Simulation summary

With DFT-LDA, we obtain for a Ga dopant on a Ge site (next to 2 Ge and 2 Si) in monoclinic Ge2Si4C (Cm, #8) (with 12.5% gallium) a unit-cell parameter a of 12.18 Å, a b-axis lattice constant of 3.574 Å, a length of lattice vector c of 11.02 Å, an average bond length at the dopant site (4 nearest neighbors) of 2.347 Å and a lattice volume change on a per-atom basis of -0.221 %.